formula	symmetry	system	functional	remark	result
tetragonal MnCu<sub>4</sub>ZnAlGa	P4/mmm, no. 123	-	MACE-MPA-0 (machine-learned potential)	-	lowest ω<sub>opt</sub>(Γ) (< 0 if imaginary) 96.07 1/cm
NiGaF5	Immm	on the lattice of ZnGaF5	r²SCAN	-	total magnetic moment per atom 0.29 Bohr magnetons per atom
monoclinic SrCu<sub>3</sub>V<sub>4</sub>O<sub>12</sub>	C2/m, no. 12	-	PBE+U	-	largest atomic spin magnetic moment 1.070 μB
Cl₃RbSr	P4/mbm	-	r²SCAN	doubtful	reciprocal of the direction-averaged inverse hole effective mass 1.792 m₀
cubic SrSiO<sub>3</sub>	Pm-3m, no. 221	biaxially strained by -1.5% in the (001) plane	r²SCAN0	-	theoretical electronic band gap 6.52 eV
Ca2NiAu3Ga4	P-4m2	-	OFR2	-	density of states N(E) averaged over approximately E<sub>F</sub> ± 0.2 eV 0.450 states/eV per atom
Mn3Sn2	Pnma	+5.4% shear strain between [100] and [010]	PBEsol+DMFT	-	maximum long-time d-shell magnetic moment in the paramagnetic phase 2.765 μB; instantaneous d-shell moment (maximum over sites) 3.115 μB
orthorhombic Zr<sub>2</sub>TiGe<sub>6</sub>	C222, no. 21	-	BLYP	-	average volume per atom 19.0 Å^3/atom
delafossite AgInO<sub>2</sub>	-	-	RPA@r²SCAN	doubtful: it includes the strain energy of another functional's geometry	ΔH<sub>f</sub> -1.25 eV per atom
tetragonal ReCoIn	I4mm, no. 107	-	r²SCAN	-	density of states N(E) averaged over approximately E<sub>F</sub> ± 0.2 eV 0.705 states/eV per atom; ⟨v<sub>F</sub>⟩ 2.473 10⁵ m/s; spin polarisation near the Fermi level -49.83 %; G<sub>Hill</sub> 78.15 GPa; Hill Young's modulus E<sub>H</sub> 206.6 GPa; elastic stiffness coefficient c<sub>11</sub> 338.1 GPa
hexagonal ZrPo	P6<sub>3</sub>/mmc, no. 194	+1% [1-100] uniaxial strain	LDA	doubtful	⟨v<sub>F</sub>⟩ 3.146 10⁵ m/s
triclinic CuWO<sub>4</sub>	-	-	vdW-DF3-opt2	-	density of states N(E) averaged over approximately E<sub>F</sub> ± 0.4 eV 0.370 states/eV per atom
cubic ZrCu<sub>4</sub>Mg	F-43m, no. 216	-	HSE	-	Poisson's ratio (Voigt–Reuss–Hill average) 0.289; longitudinal sound speed in the polycrystalline material 5.159 km/s; aggregate shear-wave velocity V<sub>S</sub> 2.811 km/s; Debye temperature derived from elastic moduli 380.9 K
monoclinic SbAs<sub>3</sub>Te<sub>6</sub>	P2<sub>1</sub>/m, no. 11	biaxially strained by +3.6% in the (001) plane	HSE	-	theoretical electronic band gap 0.59 eV
trigonal SrPbH<sub>2</sub>O<sub>2</sub>ClBr	P3m1, no. 156	+1.6% [11-20] uniaxial strain	CHGNet 0.3.0 (machine-learned potential)	-	E(ε) − E(0) 0.362 meV/atom; uniaxial stress (tension positive) 0.364 GPa
orthorhombic Sr<sub>2</sub>Cr<sub>2</sub>O<sub>5</sub>	Pmmm, no. 47	FM state	r²SCAN	doubtful: the run may have ended in a false, metastable or unconverged electronic or spin state	density of states N(E) averaged over approximately E<sub>F</sub> ± 0.2 eV 0.415 states/eV per atom; spin polarisation near the Fermi level 76.53 %; largest atomic spin magnetic moment 2.518 μB
monoclinic Au<sub>2</sub>SiO<sub>3</sub>	P2<sub>1</sub>/m, no. 11	-	HSE06+D3(BJ)	-	theoretical electronic band gap 2.14 eV
orthorhombic VNi<sub>3</sub>Se<sub>4</sub>	Imm2, no. 44	-	r²SCAN	-	crystal density 5.837 g/cm^3; mean nearest-neighbour distance 2.315 Å; a 7.353 Å; lattice constant b 7.611 Å; unit cell dimension c 11.04 Å
TiPd2Ag4	C2/m	-	MS1	-	density of states N(E) averaged over approximately E<sub>F</sub> ± 0.2 eV 0.446 states/eV per atom
orthorhombic AgCd<sub>2</sub>GaO<sub>4</sub>	Ama2, no. 40	-	MACE-MPA-0 (machine-learned potential)	-	B<sub>0</sub> 93 GPa
tetragonal Zr<sub>4</sub>Pd<sub>5</sub>In	P4/mmm, no. 123	-	SevenNet-l3i5 (machine-learned potential)	-	elastic stiffness coefficient c<sub>44</sub> 20.58 GPa; Poisson's ratio (Voigt–Reuss–Hill average) 0.430
ε1-Cu<sub>3</sub>Ge	Pmmn, no. 59	+2% [100] uniaxial strain	WC	-	theoretical electronic band gap 0.00 eV
tetragonal Co<sub>2</sub>AgCu	P4mm, no. 99	-	r²SCAN	-	ΔH<sub>f</sub> 0.20 eV per atom
orthorhombic FeCo<sub>3</sub>Ge	Cmcm, no. 63	at a pressure of 4 GPa	r²SCAN+rVV10	-	density of states N(E) averaged over approximately E<sub>F</sub> ± 0.2 eV 0.530 states/eV per atom; spin polarisation near the Fermi level -37.56 %; largest atomic spin magnetic moment 3.014 μB